First-principles data

compound & system & method & remark & axial ¹⁸⁷Re hyperfine coupling b (A∥ = a + 2b) [MHz] \\
\hline
2H-AlN & Re substitutional on Al, charge -1, spin 5/2, about C3v symmetry, nucleus: Re with 4 N at 2.09 to 2.15 Å, part of the defect and with the most spin & r²SCAN on HSE06 geometries & transition-metal guests' couplings missed their lab check; the orbital term is left out, and may be large & -0.77 \\